First-principles data

r2SCAN+rVV10 gives the etch step (*Si)(*SiH)2Si(OCH3) + HCl(g) → (*Si)(*SiH)SiCl(OCH3) + *SiH2 (HCl breaking the Si-Si chain bond) on Si(110) surface with each topmost Si atom bonded to one H atom (1.25 nm² cell) a change Δp in the outward component of the cell's electric dipole moment from the starting surface to the activated complex of -0.54 e Å, a Hirshfeld charge on the reacting Cl atom at the transition state of -0.27 e, a Hirshfeld charge on the reacting H atom at the transition state of -0.04 e and a change in outward dipole moment per cell from the initial surface to the adsorbed products of -0.10 e Å.
r2SCAN+rVV10 gives the etch step (*Ge)SiH2F → *GeH + SiHF(g) (SiHF leaving) on Ge(111) surface with each topmost Ge atom bonded to one H atom (1.25 nm² cell) a change in supercell dipole along the outward surface normal, from the pre-reaction surface to the post-reaction surface free of gaseous products of 0.07 e Å.